{"formula": "tetragonal LiZrPd", "sg": "P4/nmm", "xc": "BEEF-vdW", "net spin moment [μB per atom]": 0.00}
{"formula": "triclinic Y7Cu16TiO32", "sg": "P1", "xc": "r2SCAN+U", "V/N [Å³/atom]": 10.7}
{"formula": "monoclinic BiRe2O6", "sg": "C2/c", "xc": "DFT-r2SCAN", "net spin moment [μB per atom]": 0.00}
{"formula": "rhombohedral BeZnGaAlSbAsTe2", "sg": "R3m", "xc": "G0W0@r2SCAN (with r2SCAN's spin-orbit coupling added)", "calculated smallest direct gap from G0W0 with spin-orbit coupling [eV]": 1.41, "calculated ΔEg (direct minus fundamental, SOC-corrected G0W0) [eV]": 0.00}